Computed values

## CuAl2Se4 [I-42m, no. 121]
HSE06 hybrid DFT results
N(E) within ~0.4 eV of E_F: 0.384 states/eV per atom